Computed values

the reaction SiF(CH3)2* → Si(CH3)2* + F* on Pt(111) by r²SCAN+rVV10//rev-vdW-DF2 (remark: not checked against measurements) -> ΔEr (each adsorbed species calculated separately) 1.42 eV
the reaction HCOOH* → HCOO* + H* on Rh(111) precovered with 1.9 (EtCp) per nm², 1.57 nm² cell by rev-vdW-DF2 (remark: not checked against measurements) -> ΔEr (each adsorbed species calculated separately) -0.74 eV
reaction Al(N(CH3)2)3I* → Al(N(CH3)2)3* + I* on Al/Cu-terminated θ-CuAl2(101) by rev-vdW-DF2 (remark: this method puts whole depositions too far uphill) -> ΔEr (each adsorbed species calculated separately) -0.38 eV
the reaction CH3OH* → CH2OH* + H* on Ru(0001) precovered with 2.9 PF3 per nm², 1.02 nm² cell by RPBE//rev-vdW-DF2 (remark: not checked against measurements) -> ΔEr (each adsorbed species calculated separately) 0.23 eV
step Si3H8* → SiH3SiHSiH3* + H* on EtCp-precovered CoSi(100) (Co/Si termination, 1.9 EtCp nm⁻²), supercell area of 1.56 nm² by r²SCAN+rVV10//rev-vdW-DF2 (remark: not checked against measurements; it may split as it lands; the slab's lower magnetic state isn't used) -> ΔEr (each adsorbed species calculated separately) -0.44 eV
Mo3Si(110) surface reaction SiBr4* → SiBr3* + Br* (Si-terminated slab, 11.8 at./nm² of preadsorbed Si), supercell area of 1.35 nm² by r²SCAN+rVV10//rev-vdW-DF2 (remark: not checked against measurements; the surface itself rearranges) -> ΔEr (each adsorbed species calculated separately) -1.30 eV
β-Si3N4(0001) without adsorbates, reaction SiCl3* → SiCl2* + Cl* (further dissociation; following Si2Cl6 → SiCl3* + SiCl3*; the grafted Si is bonded to one N of the surface; SiCl3 = trichlorosilyl), 1.50 nm² supercell by RPBE//r²SCAN+rVV10 (remark: not checked against measurements; other bonds change too; the starting surface has a lower form) -> reaction energy, E(products) − E(reactants) -2.48 eV
reaction AlH2(N(CH3)2)* → AlH2* + N(CH3)2* on Al-terminated D023-ZrAl3(110) by RPBE//rev-vdW-DF2 (remark: this method puts whole depositions too far uphill) -> ΔEr (each adsorbed species calculated separately) -0.01 eV
reaction Ni(CH3C(O)CHC(CH2)O)(acac)* → Ni(acac)* + CH3C(O)CHC(CH2)O* on Al-terminated Ni2Al3(10-11), acac: acetylacetonate by RPBE//rev-vdW-DF2 (remark: this method puts whole depositions too far uphill) -> ΔEr (each adsorbed species calculated separately) -1.61 eV
the reaction Hf(MeCp)N* + H* → HfN* + MeCpH* on Hf/N-terminated HfN(100), MeCpH: 1-methylcyclopentadiene by optB88-vdW//rev-vdW-DF2 (remark: this method puts whole depositions too far uphill) -> ΔEr (each adsorbed species calculated separately) 1.18 eV
reaction Cu(Me-amd)* → Cu(CH3NC(CH3)NCH2)* + H* on Al/Cu-terminated η2-CuAl(001) (axes b < c < a), Me-amd: N,N'-dimethylacetamidinate by r²SCAN+rVV10//rev-vdW-DF2 (remark: this method puts whole depositions too far uphill) -> ΔEr (each adsorbed species calculated separately) 0.11 eV
reaction MoO2Br2* + SiI3* → MoO2Br* + SiBrI3* on Mo/Si-terminated tetragonal MoSi2(110) by rev-vdW-DF2 (remark: this method puts whole depositions too far uphill) -> ΔEr (each adsorbed species calculated separately) 0.71 eV
the reaction Al(CH3)3Cl* + MoCl4* → Al(CH3)2Cl* + Mo(CH3)Cl4* on Mo(111) by optB88-vdW//rev-vdW-DF2 (remark: this method puts whole depositions too far uphill) -> ΔEr (each adsorbed species calculated separately) -1.35 eV
reaction Hf(CH3)Cp2* → Hf(CH3)(Cp)* + (Cp)* on Si-terminated HfSi(210) (axes b < c < a) by r²SCAN+rVV10//rev-vdW-DF2 (remark: this method puts whole depositions too far uphill) -> ΔEr (each adsorbed species calculated separately) -0.50 eV
NH* + O* → OH* + N* step on the Co/Si-terminated (110) facet of CoSi2 by RPBE//rev-vdW-DF2 (remark: not checked against measurements) -> ΔEr (each adsorbed species calculated separately) 1.55 eV
Si0.5Ge0.5(100)-(2×1), with one F on each dimer atom, etch step (*Ge)(*GeF)(*Si)SiF + F(g) → (*Ge)(*GeF)SiF2 + *Si• (F• breaking the Si-Si back bond), Si site, starting bonds (Å): F 1.59, Si 2.36, Ge 2.39, Ge 2.47, cell 1.22 nm² by RPBE//r²SCAN+rVV10 (remark: not checked against measurements; its electronic state is in doubt; one random arrangement of the alloy) -> ΔE (separated reactants → product, best site) -3.42 eV